{"formula": "underdense amorphous InGaZnO4 of density 5.24 g/cm³", "case": "In atom (neighbours O at 2.09, 2.14, 2.15, 2.19, 2.25 and 2.36 Å; nearest metal Ga at 2.97 Å; 5.24 Å from the defect) at an O vacancy holding one H (charge 0; as H on metal; the missing O was bonded to 1 In and 2 Zn; nearest metals Zn at 1.6 Å, Zn at 2.0 Å, In at 2.1 Å, Zn at 3.8 Å and In at 4.0 Å)", "xc": "HSE06 on r2SCAN geometries", "remark": "a learned potential made the glass; it may ionize in a larger cell; this form is never the stable one in HSE06", "spin-up minus spin-down s-electron count in the atomic PAW sphere [electrons]": 0.009, "atomic p spin population (PAW sphere) [electrons]": 0.003, "on-site d spin population (PAW sphere) [electrons]": 0.001}